Simulation summary

Compound & Space group & System & Method & Remark & Heat of formation [eV per atom] \\
\hline
Ta$_3$Ti$_5$ & R32, rhombohedral & - & MACE-MPA-0 (machine-learned potential) & - & 0.10 \\
ScCsTe2O8 & P-3m1 & - & DFT-PBEsol & - & -1.59 \\
PdAuAg$_2$ & P$\bar{3}$m1, trigonal & - & DFT-HSE06 & doubtful: it includes the strain energy of another functional's geometry & 0.22 \\
Sc3Pd2Cu & P-3m1 & - & DFT-PBEsol & - & -0.69 \\
LaPt$_4$Al$_2$ & I4/mmm, tetragonal & - & DFT-r2SCAN & - & -1.04 \\
Li$_2$ScInS$_4$ & P222$_1$, orthorhombic & - & MACE-MPA-0 (machine-learned potential) & - & -1.28 \\
Ni7Au2 & P-62m & - & SCAN+rVV10 & doubtful: it includes the strain energy of another functional's geometry & 0.14 \\
NaSeO$_2$F & P2$_1$/m, monoclinic & - & DFT-HSE06 & - & -1.50 \\
Ba$_5$Al$_6$ & P$\bar{6}$m2, hexagonal & - & DFT-HSE06 & - & -0.25 \\
Fe6ZnGe & P4/mmm & - & DFT-PBEsol & - & -0.06 \\
Ag$_2$Zn$_5$Al & I4/mmm, tetragonal & initialized in the I4/mmm phase & r²SCAN-L & doubtful: it includes the strain energy of another functional's geometry & 0.05 \\
Be2HgSSe2 & Cmc21 & - & DFT-PBEsol & - & -0.63 \\
Na$_4$CuP$_2$ & R$\bar{3}$m, rhombohedral & - & DFT-r2SCAN & - & -0.38 \\
Cs$_5$CuAs$_2$ & R$\bar{3}$m, rhombohedral & - & DFT-HSE06 & - & -0.34 \\
Ag$_9$Al$_5$Ga & R3, rhombohedral & - & DFT-PBEsol & - & -0.02 \\
Cd4SnSe2Te3 & Imm2 & - & GAM & doubtful: it includes the strain energy of another functional's geometry & -0.15 \\